Computed values

Q: What does rigid-ion Morse (force field) give for rhombohedral Mg<sub>2</sub>TiSiO<sub>6</sub> (space group R3)?
A: The polycrystalline transverse sound velocity is 5.083 km s⁻¹ and the Θ<sub>D</sub> (elastic) is 795.7 K.

Task: estimate the SevenNet-l3i5 (machine-learned potential) result for triclinic Pb<sub>2</sub>Al<sub>3</sub>GaO<sub>8</sub> (space group P1).
Answer: polycrystalline transverse sound velocity 2.492 km s⁻¹ and Θ<sub>D</sub> (elastic) 334.8 K

Q: What does PET-OMAD-S (machine-learned potential) give for orthorhombic Nb<sub>6</sub>B<sub>3</sub>C (space group Amm2)?
A: The polycrystalline transverse sound velocity is 4.317 km s⁻¹ and the Θ<sub>D</sub> (elastic) is 618.3 K.

Q: What does SevenNet-l3i5 (machine-learned potential) give for triclinic HfTi<sub>2</sub>VO<sub>8</sub> (space group P-1)?
A: The polycrystalline transverse sound velocity is 4.026 km s⁻¹ and the Θ<sub>D</sub> (elastic) is 601.3 K.